DFT results

In2Ge2O7 (C2/m) (on the lattice of Y2Ge2O7) was studied in hybrid DFT (HSE06), where its calculated VBM–CBM gap equals 3.08 eV. As measured, unstrained In2Ge2O7 (C2/m) has a band gap of 4.43 eV.
Within HSE06+D3(BJ), C$_{5}$H$_{3}$ClN$_{2}$O$_{2}$ (P1) (external pressure of 4 GPa) is found to have a calculated VBM–CBM gap of 3.44 eV.
Ag$_{2}$In$_{4}$Ni$_{2}$BiSb$_{3}$ (C2) was studied in PBEsol+DMFT, where its calculated VBM–CBM gap equals 0.00 eV.
Rb$_{2}$ZnCl$_{4}$ (rubidium tetrachlorozincate) (I4/mmm) was studied in DD-r²SCANH, where its calculated VBM–CBM gap equals 6.88 eV.
Within HSE03, AgTaNbMo$_{3}$ (Cmm2) is found to have a calculated VBM–CBM gap of 0.00 eV.
HfPt$_{3}$B (Pm-3m) was studied in MS2, where its calculated VBM–CBM gap equals 0.00 eV.
Within DD-RSH-CAM, AlB$_{5}$N$_{6}$ (P3m1) (external pressure of 5 GPa) is found to have a calculated VBM–CBM gap of 5.58 eV.
Within DFT (PBEsol), Fe$_{2}$CoB$_{2}$ (P2/m) is found to have a calculated VBM–CBM gap of 0.00 eV.